DFT results

Task: estimate the DFT-r2SCAN result for rhombohedral Sc₆Mo₇ (R-3m, rhombohedral).
Answer: plasma frequency 4.08 eV, rms Fermi velocity 3.23 ×10⁵ m/s, resistivity times mean free path 10.4 ×10⁻¹⁶ Ω m², lowest plasma frequency 2.43 eV, highest plasma frequency 4.69 eV and resistivity times mean free path along best axis 8.07 ×10⁻¹⁶ Ω m²

Task: estimate the DFT-r2SCAN result for tetragonal CaZn₂Sn₂ (P4/nmm, tetragonal).
Answer: volume 23 Å³/atom